First-principles data

When YPuO2Te (space group I4mm) is calculated with r²SCAN, the conduction-band effective mass parallel to the ab plane is 1.7 m_0 and the electron effective mass me* along the c direction is 21 m_0.
When Pd7Pt2 (space group P-31m, trigonal) is calculated with r²SCAN, the (ρλ)_max (worst transport axis) is 6.17 ×10⁻¹⁶ Ω m² and the transport spin polarisation is -1 %.